DFT results

polar orthorhombic (Pca21) HfO2 with 12.5% Ce on the cation sites, the dopants clustered on neighbouring sites, Hf28Ce4O64 cell at zero stress, most favorable ferroelectric switching path found without constraints in 32 formula units | DFT-LDA (remark: not checked against measurements; its saddle is one of uniform reversal) | ΔE_sw (switching barrier) 45.0 meV per formula unit
wurtzite Al0.67Sc0.33N with Mg on 2.08% of the cation sites and Hf on 2.08% of the cation sites, stress-free, one quasi-random Al30Sc16HfMgN48 cell, uniform polarization reversal through the layered hexagonal structure | r2SCAN meta-GGA (remark: not checked against measurements) | ΔE_sw (switching barrier) 78.0 meV per formula unit | end-point energy difference of the switching path (final minus initial) at fixed dopant arrangement 4.7 meV per formula unit | spontaneous polarization P_s (half the switched charge along c) 108.1 μC/cm²
Hf0.5Zr0.5O2 (Pca2₁) doped with Sn at 12.5% of the cation sublattice, zero pressure, single Hf14Zr14Sn4O64 SQS realization, lowest switching path found with all atoms free to move independently, 32 f.u. | HSE06 on r2SCAN+rVV10 geometries (remark: not checked against measurements; the saddle is unconfirmed) | ΔE_sw (switching barrier) 3.4 meV per formula unit
polar orthorhombic (Pca21) ZrO2 with Sr on 3.12% of the cation sites and compensating vacancies on 1.56% of the O sites, (111) film at -2% biaxial strain, one quasi-random Zr31SrO63 cell, uniform polarization reversal with oxygen crossing the cation planes, through Pbcm | HSE06 on r2SCAN+rVV10 geometries (remark: not checked against measurements) | ΔE_sw (switching barrier) 144.1 meV per formula unit
polar orthorhombic (space group No. 29) HfO2 co-substituted with Gd (12.5% of cation sites) and Ge (6.25% of cation sites) plus compensating O-site vacancies (3.12% of O sites), cell relaxed to zero stress, single Hf26Gd4Ge2O62 SQS, all units switched together through Pbcm, oxygen penetrating the cation planes | GGA-PBEsol (remark: not checked against measurements; includes an atom's hop to another site) | ΔE_sw (switching barrier) 172.1 meV per formula unit | end-point energy difference of the switching path (final minus initial) at fixed dopant arrangement 10.9 meV per formula unit | spontaneous polarization P_s (half the switched charge along c) 74.0 μC/cm²
polar orthorhombic (Pca21) Hf0.5Zr0.5O2 with Sn on 6.25% of the cation sites and uncompensated vacancies on 1.56% of the O sites, stress-free, one quasi-random Hf15Zr15Sn2O63 cell, lowest unconstrained path found for polarization reversal in 32 formula units | r2SCAN+rVV10 (remark: not checked against measurements; may be too low; the saddle is unconfirmed; a path that begins at a vacancy wasn't tried) | ΔE_sw (switching barrier) 74.5 meV per formula unit
polar orthorhombic (Pca21) Hf0.5Zr0.5O2 with In on 12.5% of the cation sites and compensating vacancies on 3.12% of the O sites, stress-free, one quasi-random Hf14Zr14In4O62 cell, uniform polarization reversal through the tetragonal structure | GGA-PBEsol (remark: not checked against measurements; the tetragonal structure is distorted) | ΔE_sw (switching barrier) 27.6 meV per formula unit | end-point energy difference of the switching path (final minus initial) at fixed dopant arrangement 8.6 meV per formula unit | spontaneous polarization P_s (half the switched charge along c) 42.6 μC/cm²
Al0.67Sc0.33N (wurtzite), Zn content 4.17% and Ti content 4.17% of cation sites, zero pressure, single Al28Sc16Ti2Zn2N48 SQS realization, lowest switching path found with all atoms free to move independently, 48 f.u. | HSE06 on r2SCAN+rVV10 geometries (remark: not checked against measurements; its saddle is one of uniform reversal) | ΔE_sw (switching barrier) 50.4 meV per formula unit
Gd-substituted wurtzite Al0.75Sc0.25N (12.5% cation-site substitution), zero pressure, single Al30Sc12Gd6N48 SQS realization, lowest switching path found with all atoms free to move independently, 48 f.u. | DFT-LDA (remark: not checked against measurements) | ΔE_sw (switching barrier) 50.1 meV per formula unit
polar orthorhombic (Pca21) ZrO2 with Ge on 6.25% of the cation sites, (001) film at +1% biaxial strain, one quasi-random Zr30Ge2O64 cell, lowest unconstrained path found for polarization reversal in 32 formula units | r2SCAN+rVV10 (remark: not checked against measurements) | ΔE_sw (switching barrier) 5.8 meV per formula unit
Sr-substituted wurtzite ZnO (25% cation-site substitution), zero pressure, single Zn36Sr12O48 SQS realization, lowest switching path found with all atoms free to move independently, 48 f.u. | r2SCAN meta-GGA (remark: not checked against measurements) | ΔE_sw (switching barrier) 32.7 meV per formula unit
ZrO2 (Pca2₁) doped with Ti at 6.25% of the cation sublattice, (111) layer under equibiaxial strain of -3%, one Zr30Ti2O64 special quasi-random cell, domain-wall-free switching through Pbcm with oxygen displaced across the cation layers | r2SCAN+rVV10 (remark: not checked against measurements) | ΔE_sw (switching barrier) 85.7 meV per formula unit | end-point energy difference of the switching path (final minus initial) at fixed dopant arrangement -5.8 meV per formula unit | spontaneous polarization P_s (half the switched charge along c) 64.5 μC/cm² | spontaneous polarization in the film thickness direction 38.9 μC/cm²
wurtzite Al0.67Sc0.33N:Ca (6.25% of cation sites) with compensating N vacancies (2.08% of N sites), unstressed, one Al29Sc16Ca3N47 SQS, uniform polarity inversion across the flat-layer hexagonal state | GGA-PBEsol (remark: not checked against measurements) | ΔE_sw (switching barrier) 46.5 meV per formula unit | end-point energy difference of the switching path (final minus initial) at fixed dopant arrangement 22.9 meV per formula unit | spontaneous polarization P_s (half the switched charge along c) 91.0 μC/cm²
wurtzite AlN:Be (6.25% of cation sites) with compensating N vacancies (2.08% of N sites), unstressed, one Al45Be3N47 SQS, uniform polarity inversion across the flat-layer hexagonal state | GGA-PBEsol (remark: not checked against measurements) | ΔE_sw (switching barrier) 158.3 meV per formula unit | end-point energy difference of the switching path (final minus initial) at fixed dopant arrangement -0.5 meV per formula unit | spontaneous polarization P_s (half the switched charge along c) 129.2 μC/cm²
La-substituted wurtzite Al0.67Sc0.33N (4.17% cation-site substitution), unstressed, one Al30Sc16La2N48 SQS, uniform polarity inversion across the flat-layer hexagonal state | DFT-LDA (remark: not checked against measurements) | ΔE_sw (switching barrier) 90.0 meV per formula unit | end-point energy difference of the switching path (final minus initial) at fixed dopant arrangement 7.7 meV per formula unit | spontaneous polarization P_s (half the switched charge along c) 106.0 μC/cm²
polar Pca21 HfO2 containing 6.25 Al atoms per 100 cation sites and 1.56 compensating vacancies per 100 O sites (dopants successively filling adjacent cation sheets normal to [001]), stress-free Hf30Al2O63 supercell, uniform ferroelectric switching through the tetragonal phase | r2SCAN+rVV10 (remark: not checked against measurements; the tetragonal structure is distorted) | ΔE_sw (switching barrier) 68.9 meV per formula unit | end-point energy difference of the switching path (final minus initial) at fixed dopant arrangement 44.0 meV per formula unit | spontaneous polarization P_s (half the switched charge along c) 46.6 μC/cm²
HfO2 (Pca2₁) doped with Si at 6.25% of the cation sublattice, uniform switching through the tetragonal structure, (001) film, ε_biax = -3%, one quasirandom Hf30Si2O64 cell | r2SCAN meta-GGA (remark: not checked against measurements; the tetragonal structure is distorted) | ΔE_sw (switching barrier) 99.5 meV per formula unit | end-point energy difference of the switching path (final minus initial) at fixed dopant arrangement 13.7 meV per formula unit | spontaneous polarization P_s (half the switched charge along c) 55.7 μC/cm²
ZnO (wurtzite), Li content 4.17% and Ga content 4.17% of cation sites, zero pressure, single Zn44Li2Ga2O48 SQS realization, lowest switching path found with all atoms free to move independently, 48 f.u. | r2SCAN+rVV10 (remark: not checked against measurements) | ΔE_sw (switching barrier) 62.1 meV per formula unit
AlN (wurtzite), Ca content 8.33% and V content 4.17% of cation sites, unstressed, one Al42Ca4V2N48 SQS, uniform polarity inversion across the flat-layer hexagonal state | r2SCAN meta-GGA (remark: not checked against measurements) | ΔE_sw (switching barrier) 198.0 meV per formula unit | end-point energy difference of the switching path (final minus initial) at fixed dopant arrangement 4.3 meV per formula unit | spontaneous polarization P_s (half the switched charge along c) 126.6 μC/cm²
Hf0.5Zr0.5O2 (Pca2₁) doped with Si at 6.25% of the cation sublattice, (001) film with ε_xx = ε_yy = -2% in the film plane, one Hf15Zr15Si2O64 SQS supercell, homogeneous reversal, former spacer layers carrying the polarization afterwards and former polar layers acting as spacers | DFT-LDA (remark: not checked against measurements) | ΔE_sw (switching barrier) 31.9 meV per formula unit | end-point energy difference of the switching path (final minus initial) at fixed dopant arrangement -0.6 meV per formula unit | spontaneous polarization P_s (half the switched charge along c) 52.0 μC/cm²
Lu-substituted wurtzite AlN (16.7% cation-site substitution), Al40Lu8N48 SQS (one configuration), (0001) film strained biaxially by +2%, homogeneous +P to -P or reverse switching through the layered hexagonal structure | r2SCAN meta-GGA (remark: not checked against measurements) | ΔE_sw (switching barrier) 257.9 meV per formula unit | end-point energy difference of the switching path (final minus initial) at fixed dopant arrangement 1.8 meV per formula unit | spontaneous polarization P_s (half the switched charge along c) 111.2 μC/cm²
wurtzite Ga0.75Sc0.25N with In on 4.17% of the cation sites, stress-free, one quasi-random Ga34Sc12In2N48 cell, uniform polarization reversal through the layered hexagonal structure | HSE06 on r2SCAN+rVV10 geometries (remark: not checked against measurements) | ΔE_sw (switching barrier) 275.0 meV per formula unit
polar o-phase (Pca21) ZrO2 containing uncompensated O vacancies at a site concentration of 1.56%, stress-free Zr32O63 supercell, uniform ferroelectric switching through the tetragonal phase | HSE06 on r2SCAN+rVV10 geometries (remark: not checked against measurements) | ΔE_sw (switching barrier) 39.5 meV per formula unit
polar orthorhombic (Pca21) HfO2 with Mg on 3.12% of the cation sites and compensating vacancies on 1.56% of the O sites, (111) film at -2% biaxial strain, one quasi-random Hf31MgO63 cell, uniform polarization reversal with the polar and spacer layers swapping roles | r2SCAN+rVV10 (remark: not checked against measurements) | ΔE_sw (switching barrier) 65.2 meV per formula unit | end-point energy difference of the switching path (final minus initial) at fixed dopant arrangement 25.9 meV per formula unit | spontaneous polarization P_s (half the switched charge along c) 54.5 μC/cm² | spontaneous polarization in the film thickness direction 32.5 μC/cm²
polar orthorhombic ZrO2 (space group 29) with cation-site Zn at 9.38% and compensating O vacancies on 4.69% of the O sublattice, cell relaxed to zero stress, single Zr29Zn3O61 SQS, all units switched together through Pbcm, oxygen penetrating the cation planes | r2SCAN+rVV10 (remark: not checked against measurements) | ΔE_sw (switching barrier) 134.4 meV per formula unit | end-point energy difference of the switching path (final minus initial) at fixed dopant arrangement 47.7 meV per formula unit | spontaneous polarization P_s (half the switched charge along c) 69.2 μC/cm²
polar orthorhombic (Pca21) HfO2 with Al on 12.5% of the cation sites and compensating vacancies on 3.12% of the O sites, with the dopants filling adjacent cation planes in turn, normal to the polar phase's b axis, stress-free, Hf28Al4O62 cell, uniform polarization reversal with the polar and spacer layers swapping roles | HSE06 on r2SCAN+rVV10 geometries (remark: not checked against measurements; includes an atom's hop to another site; may be too low, as this method's own top may lie elsewhere; another path to the same state is lower) | ΔE_sw (switching barrier) 47.9 meV per formula unit
Sc,Nb-codoped polar orthorhombic HfO2 (Pca2₁) with 6.25% Sc and 6.25% Nb on the cation sites, zero external stress, one special quasi-random Hf28Sc2Nb2O64 cell, domain-wall-free switching with interchange of the spacer and polar layers | r2SCAN+rVV10 (remark: not checked against measurements; another path to the same state is lower) | ΔE_sw (switching barrier) 83.8 meV per formula unit
Gd-substituted wurtzite AlN (33.3% cation-site substitution), Al32Gd16N48 SQS (one configuration), (0001) film strained biaxially by +1%, homogeneous +P to -P or reverse switching through the layered hexagonal structure | r2SCAN meta-GGA (remark: not checked against measurements) | ΔE_sw (switching barrier) 322.4 meV per formula unit | end-point energy difference of the switching path (final minus initial) at fixed dopant arrangement 1.8 meV per formula unit
noncentrosymmetric orthorhombic Pca2₁ polymorph of HfO2, film orientation (111), biaxial strain 0%, switching mode uniform, path via tetragonal | HSE06 on r2SCAN+rVV10 geometries (remark: not checked against measurements) | ΔE_sw (switching barrier) 81.0 meV per formula unit
wurtzite AlN with Sc on 25% of the cation sites, stress-free, one quasi-random Al36Sc12N48 cell, lowest unconstrained path found for polarization reversal in 48 formula units | r2SCAN+rVV10 (remark: not checked against measurements) | ΔE_sw (switching barrier) 75.2 meV per formula unit
La-substituted wurtzite Al0.75Sc0.25N (8.33% cation-site substitution), Al32Sc12La4N48 SQS (one configuration), (0001) film strained biaxially by +2%, homogeneous +P to -P or reverse switching through the layered hexagonal structure | r2SCAN meta-GGA (remark: not checked against measurements) | ΔE_sw (switching barrier) 233.8 meV per formula unit | end-point energy difference of the switching path (final minus initial) at fixed dopant arrangement 23.8 meV per formula unit | spontaneous polarization P_s (half the switched charge along c) 99.6 μC/cm²
Y-substituted wurtzite Al0.75Sc0.25N (8.33% cation-site substitution), (0001) film, equibiaxial strain +2%, one SQS realization (Al32Sc12Y4N48), lowest unconstrained path found for polarization switching in 48 f.u. | DFT-LDA (remark: not checked against measurements) | ΔE_sw (switching barrier) 49.6 meV per formula unit